DFT results

HSE06 hybrid DFT run on cubic In2O3, indium-site rhodium, charge +2, spin 1, on the In site with 6 O at a mean 2.18 Å, about Ci symmetry, nucleus: In with 6 O at 2.10 to 2.27 Å, 3.87 Å from the atom with the most spin, mean of 2 alike (remark: the isotropic part lacks core polarization) finished: ¹¹⁵In isotropic hyperfine constant = -21.6 MHz, ¹¹⁵In anisotropic HF coupling A_aniso (A∥ = A_iso + 2A_aniso) = 1.11 MHz